Calculated properties

hexagonal AlN2SiZr4 (P-6m2, No. 187) / PBEsol (remark: without LO-TO splitting) / ω_max(Γ): 533 cm-1
orthorhombic Ba2GeSn (Amm2, No. 38) / MACE-MPA-0 (machine-learned potential) (remark: without LO-TO splitting) / ω_max(Γ): 143 cm-1
Mn4ZnAl (Cmmm) / HSE06 (remark: without LO-TO splitting) / ω_max(Γ): 370 cm-1
monoclinic AsInS (P21/m, No. 11), uniaxial strain ∥ [100]: +2.4% / LDA (remark: without LO-TO splitting) / ω_max(Γ): 287 cm-1